First-principles data

crystal	theory	remark	ET − ES [kJ mol⁻¹]
gaseous IrO(EtCp)(CO)	PBE0-D3(BJ)//ωB97X-D3(BJ)	strong spin-orbit coupling is left out	30.6
gaseous Ni(NH2NH)(EtCp)	PW6B95-D3(BJ)//ωB97X-D3(BJ)	-	17.4
gaseous Pt(MeCp)(NH2)3	PW6B95-D3(BJ)//ωB97X-D3(BJ)	a ground state's spin is unsure	24.5
gaseous RhCl3(CO)2	ωB97M-V//ωB97X-D3(BJ)	-	40.0